{"compound": "rhombohedral HfTiSnS6", "space_group": "#146", "system": "sheet, thickness of 2 layers", "method": "r2SCAN+D3(BJ)", "remark": "doubtful: the cells may differ in a second way, such as a distortion that only some of them made, so their differences needn't come from the stated change", "ionization energy [eV]": 6.77}
{"compound": "orthorhombic Mn2Pt6Ni (001) surface", "space_group": "#69", "system": "11.6 Å thick film", "method": "DFT-r2SCAN", "remark": "not the ground state", "work function [eV]": 5.05}
{"compound": "ScCoNiGa", "space_group": "F-43m", "system": "neutral Sc-on-Ga antisite, 32-atom cell", "method": "PBEsol+DMFT", "largest persistent d-electron local moment in the paramagnet [μ_B]": 0.442, "largest equal-time local magnetic moment of any d shell [μ_B]": 1.447}
{"compound": "PdCu2Sn2", "space_group": "P-6m2", "system": "(11-20) surface, 8.8 Å film", "method": "PET-OMat-S (machine-learned potential)", "γ_surf [J/m2]": 0.69}
{"compound": "orthorhombic In3P2As", "space_group": "#31", "method": "DFT-PBEsol", "polycrystalline shear wave velocity [km s⁻¹]": 2.446, "Debye temperature ΘD from the average sound velocity [K]": 273.4}
{"compound": "tetragonal MgZrIn6", "space_group": "#123", "system": "Ag_{Mg} defect, on 1 of 4 sublattice sites", "method": "DFT (LDA)", "DOS within ~0.4 eV of EF [states/eV per atom]": 0.495}
{"compound": "rhombohedral Ca4Pd2Au (10-11) surface", "space_group": "#166", "system": "12.7 Å thick film", "method": "r2SCAN+SOC", "work function [eV]": 2.72}
{"compound": "wurtzite-kesterite Ag2ZnSiS4", "system": "O_{S} defect (site 2 of 4), on 1 of 16 sublattice sites", "method": "DFT-HSE06", "computed widest DOS gap near the Fermi level EF [eV]": 2.885, "computed electronic gap between occupied and empty levels [eV]": 2.885, "lab value": "undoped Ag2ZnSiS4 (monoclinic, Pc): band gap 3.28 eV (direct)"}
{"compound": "monoclinic Ca2GdO3", "space_group": "#12", "system": "Y_{Gd} defect, on 1 of 4 sublattice sites", "method": "DFT-r2SCAN", "DOS within ~0.4 eV of EF [states/eV per atom]": 0.185, "spin polarisation of the electronic states near the Fermi level [%]": -5.30, "total spin magnetic moment of the cell [μ_B]": 7.229, "largest local magnetic moment (spin contribution) [μ_B]": 7.042}
{"compound": "monoclinic SrPbTi2O6", "space_group": "#12", "system": "neutral Ti_{Sr} defect, supercell size: 40 atoms", "method": "TM", "remark": "doubtful", "total spin magnetic moment of the cell [μ_B]": 0.295, "largest local magnetic moment (spin contribution) [μ_B]": 0.511}
{"compound": "monoclinic In4Ga3AlP8", "space_group": "#8", "system": "neutral V_{P} defect (next to 1 Al and 3 In), supercell size: 32 atoms", "method": "r2SCAN+rVV10", "remark": "doubtful: the moment doesn't fit the electron count, so bands are partly filled on this k-mesh", "total spin magnetic moment of the cell [μ_B]": 0.778, "largest local magnetic moment (spin contribution) [μ_B]": 0.074}
{"compound": "Zr3TiN4", "space_group": "I4/mmm", "system": "neutral N vacancy (next to 1 Ti and 5 Zr), 32-atom cell", "method": "DFT-r2SCAN", "DOS within ~0.4 eV of EF [states/eV per atom]": 0.382}